| compound | case | method | remark | switching barrier [meV per formula unit] |
|---|---|---|---|---|
| polar Pca2₁ phase of Hf0.5Zr0.5O2 with 3.12 cat.% Y and 3.12 cat.% Ta | stress-free, one Hf15Zr15YTaO64 SQS, homogeneous ferroelectric reversal, oxygen shifting across the cation planes via the Pbcm phase | HSE06 on r2SCAN+rVV10 geometries | not checked against measurements | 179.9 |